First-principles data

1. Mg4SiGeO8 in #216: mTASK conduction-band effective mass 0.41 m₀
2. Ba2Ca2SbBiS in I4mm: r2SCAN+SOC conduction-band effective mass 0.20 m₀
3. MgCdTe2 in #43: DFT-r2SCAN conduction-band effective mass 0.16 m₀
4. ScBi2Se4Cl in #12: DFT-PBEsol conduction-band effective mass 0.20 m₀
5. In4SeS7 in #8: DFT (LDA) (remark: doubtful: the gap is so narrow that the bands may be inverted) conduction-band effective mass 0.19 m₀
6. Ba2SrSTeSe in #6: DFT-PBEsol (remark: doubtful) conduction-band effective mass 0.38 m₀
7. indium(III) sulfide in #55, freestanding sheet, 2-layer-thick film: rVV10 conduction-band effective mass 0.25 m₀
8. LiMgH3 in #148: WC conduction-band effective mass 0.50 m₀
9. GeO in Pca21: DFT-HSE06 conduction-band effective mass 0.84 m₀
10. In2HfO5 in #63: r2SCAN+D3(BJ) conduction-band effective mass 0.34 m₀
11. FrTlCl3 in #225: DFT-PBEsol conduction-band effective mass 0.27 m₀
12. LiBaSr3Bi3O12 in #166: DFT-HSE06 conduction-band effective mass 0.35 m₀
13. Cs2AgAuCl2F4 in Fmmm: DFT-PBEsol (remark: doubtful: the gap is so narrow that the bands may be inverted) conduction-band effective mass 0.18 m₀
14. RbSc5Te4Se4 in #8: DFT-r2SCAN (remark: doubtful: two programs disagree under PBEsol) conduction-band effective mass 0.59 m₀
15. SbSe2 in C2/m, sheet, 2 layers: DFT (LDA) conduction-band effective mass 0.29 m₀
16. BaSrNiH4 in #63: DFT-PBEsol conduction-band effective mass 0.53 m₀